Calculated properties

Ni adatom on freestanding h-BN (monolayer) with a four-atom pore, made by removing one N and its three neighbours, with each of the 6 rim atoms capped by a single H by rev-vdW-DF2 on r2SCAN+rVV10 geometries (remark: not checked against measurements; a trap on the path costs more to leave) => penetration barrier through the sheet from the landing site 0.37 eV
one Sr atom on suspended single-layer 1H-MoS$_2$ with a vacancy cluster of one Mo plus three nearest-neighbour S atoms, cut from the top face by RPBE on r2SCAN+rVV10 geometries (remark: not checked against measurements; leaving the opening costs more) => through-layer migration barrier for an atom landing on the upper face, relative to its landing site 2.14 eV, penetration barrier from below, relative to the landing site 2.17 eV
lone indium atom on a free-standing one-layer h-BN membrane with a 21.8° pentagon/heptagon tilt grain boundary of the B-B bonded type by RPBE on r2SCAN+rVV10 geometries (remark: not checked against measurements) => through-layer migration barrier for an atom landing on the upper face, relative to its landing site 6.83 eV, penetration barrier from below, relative to the landing site 6.63 eV
one Ta atom on free-standing monolayer 1H-MoS2 with two S vacancies, one in each face and as close as they can be by RPBE on r2SCAN+rVV10 geometries (remark: not checked against measurements) => penetration barrier through the sheet from the landing site 3.81 eV